Simulation summary

derived from ABINIT (r2SCAN) and from the RPA on the volume (on r2SCAN's orbitals) predicts that Li2NbO3 (Immm, no. 71) has a relative contraction on going to the RPA of -0.1 %.
derived from our DFT code (r2SCAN) and from the RPA on the volume (on r2SCAN's orbitals) gives Ag3ZrTe4 (Pm) a relative contraction on going to the RPA of 3.3 %.
derived from our DFT code (r2SCAN) and from the RPA on the volume (on PBEsol's orbitals) gives ordered NaAlTe0.5S1.5 (Fmm2, no. 42) a relative contraction on going to the RPA of 1.8 %.
derived from our DFT code (r2SCAN) and from the RPA on the volume (on r2SCAN's orbitals) gives K3Sb (P63/mmc) a relative contraction on going to the RPA of 2.2 %.
derived from our DFT code (r2SCAN) and from the RPA on the volume (on r2SCAN's orbitals) predicts that Nowotny–Juza LiZnAs has a relative contraction on going to the RPA of -1.3 %.
derived from ABINIT (r2SCAN) and from the RPA on the volume (on r2SCAN's orbitals) predicts that Li3Rh2Sn3 (Pn-3m, no. 224) has a relative contraction on going to the RPA of 2.0 %.
derived from our DFT code (r2SCAN) and from the RPA on the volume (on r2SCAN's orbitals) gives SrAg8Ga4 (I4/mmm, no. 139) a relative contraction on going to the RPA of 0.9 %.
derived from our DFT code (r2SCAN) and from the RPA on the volume (on r2SCAN's orbitals) predicts that Ca2TeO5 (C2/c, no. 15) has a relative contraction on going to the RPA of 0.1 %.